First-principles data

compound & system & method & remark & ω_harm [cm-1] \\
\hline
hydroxylated (101) face of α-cristobalite SiO2 with 4.9 OH nm⁻² present as single silanols & band of the O-H stretch of hydrogen-bonded OH bonded to Si (one mode per cell) at the reacting site after the step Hf-O-H* + TiCl4 → Hf-O-TiCl3* + HCl (earlier: HfCl4 binds at O-H and loses Cl as HCl, then H2O replaces the grafted group's Cl with OH, releasing HCl (three times)), supercell cross-section 1.6 nm² & rev-vdW-DF2 & such values missed their lab check in r2SCAN+rVV10; the product may have lower forms & 3385 \\